NiNbO₄ [I4₁md] was studied in r²SCAN+U, where its bulk modulus B0 equals 182 GPa.
Cu4Zn3Al [I4/mmm] was studied in DFT-r2SCAN, where its bulk modulus B0 equals 135 GPa.